Calculated properties

| formula | space group | functional | shear elastic modulus [GPa] | Young's modulus E [GPa] | negative ratio of transverse to axial strain | mass density [g cm⁻³] | incompressibility K [GPa] | A^U |
|---|---|---|---|---|---|---|---|---|
| LaPTe | Pnma, No. 62 | r²SCAN+rVV10 | 32.4 | 81.1 | 0.25 | 5.87 | 54.3 | 0.58 |
| HfZr3Zn4 | P4/mmm | r2SCAN meta-GGA | 53.5 | 139 | 0.30 | 8.16 | 118 | 1.4 |
| Pd2YGe | Pnma, No. 62 | r2SCAN meta-GGA | 45.7 | 122 | 0.34 | 8.53 | 127 | 0.21 |
| ZnPd3Ca3 | Cmcm, No. 63 | r2SCAN meta-GGA | 25.8 | 68.0 | 0.32 | 5.45 | 62.2 | 0.17 |
| AlRh4Mg3 | R-3m, No. 166 | r2SCAN meta-GGA | 77.9 | 199 | 0.28 | 7.44 | 148 | 0.05 |
| RuCoP4 | P2/m, No. 10 | r2SCAN meta-GGA | 141 | 338 | 0.20 | 5.71 | 180 | 0.65 |
| In2Pd3Sr | P6/mmm, No. 191 | r2SCAN meta-GGA | 45.1 | 117 | 0.29 | 8.33 | 90.4 | 0.15 |
| ZnNiTi | Cmcm, No. 63 | r2SCAN meta-GGA | 54.9 | 147 | 0.34 | 7.12 | 154 | 2.3 |